formula  space group  functional  ΔEf [eV per atom]
Ge7Sb  R3m, No. 160  r2SCAN  0.39